| Crystal | Case | Theory | Remark | Initial-state Bader charge of N (no core hole) [e] | QTAIM charge of N in the presence of the core hole, including the hole's charge [e] | Increase in the adsorbate's Bader electron population with the core hole (an overestimate of the charge transfer) |
|---|---|---|---|---|---|---|
| clean β-Si3N4(0001) surface | N atom (in C9H24HfN3; bonded to 2 C and Hf) of the adsorbed product of the step Hf(NEtMe)4 → Hf(NEtMe)3* + NEtMe*, coverage 0.67 per nm² | r2SCAN on r2SCAN+rVV10 geometries | the surface is metastable, as it has a lower form; the product may have lower forms | -1.28 | -1.20 | 0.24 |